Calculated properties

Q: What does PBEsol give for a thin film exposing the (0001) face of MnPt2Ni9 (approximately 12 Å thick, {111} in cubic notation, with palladium replacing the outermost nickel)?
A: The net moment is 0.7 μB per atom.

Q: What does r²SCAN give for Pd4Co3CuO8 in #166?
A: The net moment is 0.1 μB per atom.